DFT results

Al$_{3}$AsSb$_{2}$ (P3m1) was studied in PBEsol on HSE06 bands with spin–orbit coupling, where its directionally averaged electron mobility at 300 K equals 2710 cm2/V·s, its 300 K electron mobility parallel to the basal plane equals 2938 cm2/V·s, its c-axis electron mobility at 300 K equals 2253 cm2/V·s, its directionally averaged hole mobility at 300 K equals 759.4 cm2/V·s, its in-plane (ab) hole mobility at 300 K equals 1049 cm2/V·s and its c-axis hole mobility at 300 K equals 180.0 cm2/V·s. Within TM, Ca2IrRhN2 (Pmmm) is found to have a cell volume per atom of 15.9 A^3/atom.